Calculated properties

crystal  space group  system  functional  result
Hf6ZrC3N4  C2/m, no. 12  neutral carbon-site vacancy (site 2 of 2), 42-atom cell  r2SCAN  density of states N(E) averaged over approximately EF ± 0.4 eV 0.231 states/eV per atom
SrRu2GeAs  I4mm, no. 107  (1 0 0) facet, 4.2 Å film  r²SCAN+rVV10  workfunction 4.00 eV